DFT results

- Co2AsO4F in I4_1/amd, tetragonal: r2SCAN+U+rVV10 net magnetization 0.00 Bohr magnetons per atom
- Li2CaSiS4 in I-42m: r2SCAN+rVV10 net magnetization 0.00 Bohr magnetons per atom
- Bi2Co3Zr2 in P-4m2, tetragonal: r²SCAN net magnetization 0.42 Bohr magnetons per atom
- TlNa4Cl5 in I4/m, tetragonal: r2SCAN+rVV10 net magnetization 0.00 Bohr magnetons per atom